Computed values

| Crystal | Symmetry | Functional | Calculated density [g/cm³] | Energy relative to competing phases [meV/atom] | Energy of cohesion [eV per atom] |
|---|---|---|---|---|---|
| Li3Cu2In5O10 | R-3m | r2SCAN | 6.13 | 28 | 4.33 |